ZrNi2Rh (Cmcm) was studied in r2SCAN, where its G equals 77 GPa and its tensile modulus equals 205 GPa.